[r2SCAN] Ga3LaGe (Cmcm, no. 63): nearest-neighbour Ga–Ge distance = 2.52 Å, closest Ga–Ga contact distance = 2.59 Å, nearest-neighbour La–Ge distance = 3.17 Å
[r2SCAN] NiWHf2 (P4/mmm, no. 123): nearest-neighbour Hf–Ni distance = 2.80 Å, nearest-neighbour Hf–W distance = 2.83 Å
[r2SCAN+rVV10] PaCsOS2 (P2_1/m, no. 11): nearest-neighbour Pa–O distance = 1.86 Å, nearest-neighbour Pa–S distance = 2.69 Å, nearest-neighbour Cs–O distance = 2.96 Å
[r2SCAN] Rh6NiCr2 (Fmmm, no. 69): nearest-neighbour Cr–Rh distance = 2.56 Å, nearest-neighbour Ni–Rh distance = 2.61 Å